Simulation summary

| Crystal | Space group | Case | Functional | Remark | Result |
|---|---|---|---|---|---|
| ScLaLi2Te4 | No. 10 | - | PBEsol | without LO-TO splitting | ω_max(Γ) 253 cm-1 |
| InCu2Sc | No. 225 | at the lattice parameters of GdCu2In | AM05 | - | calculated E_g 0.00 eV |